Simulation summary

We ran r²SCAN on TaFeCo2 in P4/mmm and found that its magnetic moment per atom is 0.7 μ_B/atom.
We ran r²SCAN on Cr₄Mn₂Al₃C₃ (chromium manganese aluminum carbide) in C2/c, No. 15 and found that its magnetic moment per atom is 0.0 μ_B/atom.
When Ni₅CuAl₂ intermetallic in I4/mmm, No. 139 is calculated with r²SCAN, the magnetic moment per atom is 0.1 μ_B/atom.
We ran r2SCAN+rVV10 on C₁₀H₈N₄O₁₄SYb₂ in C2/c, No. 15 and found that its magnetic moment per atom is 0.1 μ_B/atom.